Task: estimate the r2SCAN-D4/SMD//B3LYP-D4 result for Ge–N bond cleavage in GeF3-NHGe(OH)3 (a cluster model of the oxidized germanium nitride surface) by F⁻ in aqueous solution (3 additional explicit water molecules, 1 M etchant, associative mechanism) (remark: this method missed its lab check).
Answer: Gibbs free energy change at 25 °C on going from the separated reactants to transition state 4 (breaking of the Ge-N bond) -60.2 kJ mol⁻¹ and relative free energy of the product complex (PC) at 25 °C, with the sum of the isolated reactants set to zero -99.2 kJ mol⁻¹